DFT results

Calculations on a (110) film of Cl3FrTl (with a thickness of about 8 Å) with DFT (PBEsol) yield an ionization potential (IP) of 6.39 eV.